compound & space group & case & functional & remark & result \\
\hline
tetragonal PdMg & P4/mmm, tetragonal & - & r²SCAN & - & formation energy per atom -0.73 eV atom⁻¹ \\
BeRh2O4 & Pnma & - & r2SCANh & - & V/N 9.6 Å³ per atom \\
RbSc3Ti3N7 & R3m & - & r²SCAN & - & V/N 11.5 Å³ per atom \\
K2CaTiO4 & Pbcm & - & r2SCAN+rVV10 & - & net magnetization 0.00 Bohr magnetons per atom \\
trigonal W7KN12 & P-31m, trigonal & - & BEEF-vdW & - & formation energy per atom -0.19 eV atom⁻¹ \\
Mg9Te2Se5S2 & Pmn21 & - & r2SCAN+rVV10 & - & V/N 26.6 Å³ per atom \\
orthorhombic perovskite AlScO3 & - & gap: G0W0, wavelength: 193, thickness: 500 & r2SCAN with independent particles and G0W0's gap & - & polarization anisotropy of the absorption onset 0.11 eV; α(193 nm) 0.00 per μm; maximum theoretical power conversion efficiency (PCE) of a solar absorber layer 500 nm thick 0.0 %; independent-particle electronic dielectric constant 3.52; Abbe number 64.4 \\
cubic VAg3Te4 & P-43m, cubic & hydrogen interstitial defect & r2SCAN+rVV10, against HSE06's band edges & - & acceptor ionisation energy (E_A − E_V) 0.46 eV; ionisation energy of the defect's deepest level with respect to the closer band edge 0.46 eV; defect formation energy of interstitial hydrogen in the +1 charge state for E_F at the top of the valence band 1.65 eV \\
pyrochlore Sc2Si2O7 & - & - & a search for hops corrected in HSE06 (with a learned potential, which alone relaxed some or all structures) & - & E_m (Cu_i, lowest-barrier path, HSE06) 2.19 eV \\
monoclinic SnCd7Ag16Si8Se24S8 & Cm, monoclinic & - & HSEsol & - & computed VBM–CBM gap 1.63 eV \\
tetragonal AlPt3 & P4/mbm, tetragonal & (101) surface plane & r²SCAN & on (101), nearest to Al and Pt & r2SCAN E_act for H2O_ads dissociation 0.48 eV; r2SCAN final-state (FS) energy of H2O split into neighbouring adsorbates -0.94 eV; TS energy for H2O bond scission calculated with the r2SCAN meta-GGA -0.26 eV \\
rhombohedral NaKGe2O3 & R32, rhombohedral & - & r²SCAN & - & D_calc 3.56 g/cc; energy above the convex hull of competing phases 86 meV per atom; atomization energy per atom 4.18 eV atom⁻¹ \\
monoclinic Mn11Na4O24 & C2/m, monoclinic & - & r2SCAN+U & the magnetic order is undecided & maximum local moment m_max 2.70 μB; spontaneous magnetization 0.80 T; FM stabilisation energy against the most favourable competing order 0.0 meV per magnetic atom \\
tetragonal PbCo4Th & I-4m2, tetragonal & - & r²SCAN & - & V/N 16.4 Å³ per atom \\
PrPtSb & P63mc & (11-24) surface & r²SCAN & - & surface energy σ 0.96 J/m^2 \\
monoclinic SnCd14Se16 & Cm, monoclinic & - & r²SCAN & - & formation energy per atom -0.70 eV atom⁻¹ \\
triclinic Zn10Mg10Ge2Si18AsN39 & P1, triclinic & - & r²SCAN & - & D_calc 4.19 g/cc; energy above the convex hull of competing phases 42 meV per atom; atomization energy per atom 4.98 eV atom⁻¹ \\
orthorhombic PdScLu & Pnma, orthorhombic & hydrogen interstitial defect & r²SCAN & - & H binding energy (one added atom) 0.68 eV; relaxation volume Ω_rel of an interstitial hydrogen atom 1.1 Å³; ΔM_tot of the cell on adding one H atom 0.00 μB \\
tetragonal Al4NiSc2Ge2 & I4/mmm, tetragonal & (114) surface plane, no spin & r²SCAN & - & work function φ 4.46 eV \\
triclinic La4Si4O13 & P-1, triclinic & - & r²SCAN & - & D_calc 4.97 g/cc; energy above the convex hull of competing phases 37 meV per atom; atomization energy per atom 6.79 eV atom⁻¹ \\
hexagonal TiHf2 & P-6m2, hexagonal & - & r²SCAN & the magnetic order is undecided & net magnetization 0.07 Bohr magnetons per atom \\
monoclinic W3RbO7F5 & C2/m, monoclinic & - & r2SCAN+rVV10 & - & formation energy per atom -2.61 eV atom⁻¹ \\
orthorhombic TaMnN2 & Cmcm, orthorhombic & (113) surface plane & r2SCAN+rVV10 & - & surface energy σ 2.34 J/m^2 \\
trigonal WSbAsSe2 & P312, trigonal & - & optB88-vdW & - & net magnetization 0.00 Bohr magnetons per atom \\